Computed values

GFN1-xTB (tight binding) predicts that Nb2W2S5Se3 in Pm has a volume per atom of 17.2 Å^3/atom.
DFT-PBEsol predicts that Ti2N2O(010) surface in Cmc2_1 (12.0 Å film) has a conduction band minimum below the vacuum level of 2.64 eV.
rSCAN predicts that the (010) surface of SnGeSb2Se2Te3 in Cm (8.9 Å film) has a work function φ of 4.77 eV.
DFT-PBEsol gives a neutral zinc-on-aluminum antisite defect (Zn_Al) (next to 10 Al and 2 Zn) in intermetallic Zn2Al5 in C2/m (35-atom cell, Zn-rich) (remark: doubtful: it includes the strain energy of another functional's geometry) a formation enthalpy of 0.13 eV.
rev-vdW-DF2 gives a neutral silicon vacancy (V_Si) (site 3 of 4) in ordered Sn0.2Si0.8C in P3m1 (30-atom cell) (remark: doubtful: the moment doesn't fit the electron count, so bands are partly filled on this k-mesh) a total spin magnetic moment of the cell of 1.503 μB and a maximum site-projected spin moment of 0.280 μB.
PBE+D3 predicts that the (010) facet of indium gallium arsenide InGa2As3 in Imm2 (12.5 Å film) (remark: doubtful: it includes the strain energy of another functional's geometry) has a surface formation energy of 0.77 J/m2.
DFT-PBEsol gives the vanadium rhenium silicide VReSi4 in C2/m a shortest interatomic distance d_min of 2.507 Å.
PET-MAD-S 1.6 (machine-learned potential) gives K substituting for Rb (17-fold site) in Rb4Au7Sn2 in R-3m (1 in 8) a substitution energy E_sub of 0.08 eV.
DFT (LDA) predicts that ordered Mg0.5Zn0.5Cl2 in C2/m has a computed bandgap of 4.08 eV.
PET-OMat-S (machine-learned potential) gives a neutral aluminum-on-gallium antisite defect (Al_Ga) (site 2 of 2) in indium gallium aluminum nitride InGa2Al3N6 in Cm (36-atom cell, from the pure elements) a formation enthalpy of -1.90 eV.
DFT-PBE gives the (100) facet of hafnium tin oxide HfSnO4 in Cmmm (6.8 Å film) an average distance from each atom to its closest neighbor of 2.012 Å, an extent of the slab's atomic coordinates along the surface normal of 6.334 Å and a shortest interatomic distance d_min of 1.958 Å.
DFT-PBEsol predicts that Ga2AlNAs2(100) surface in Imm2 (5.6 Å film) has a computed bandgap of 0.00 eV.
DFT-r2SCAN predicts that a bromine dopant on a selenium site (Br_Se) (site 5 of 6) in hafnium zirconium titanium selenide HfZrTiSe6 in P3m1 (16.7% Br) has a D(E) averaged from about 0.4 eV below to about 0.4 eV above E_F of 0.305 states/eV per atom.
PET-MAD-S 1.6 (machine-learned potential) predicts that omega-phase Zr(0001) surface (11.4 Å film) has a surface formation energy of 2.29 J/m2. Experiment gives Zr (α (hcp), P63/mmc) a mean surface energy of 1.9 J/m².
DFT-PBE predicts that B2 CoFe in Pm-3m (remark: doubtful) has a D(E) averaged from about 0.4 eV below to about 0.4 eV above E_F of 0.684 states/eV per atom and a degree of spin polarisation around E_F of -58.21 %.
DFT-r2SCAN predicts that a silicon dopant on an antimony site (Si_Sb) in In4P2AsSb in P-42m (1 in 4) (remark: doubtful) has a substitution energy E_sub of 1.18 eV.